Simulation summary

γ-TaNO, (001) slab, d_slab = 12.8 Å by r2SCAN → VBM depth below vacuum 6.3 eV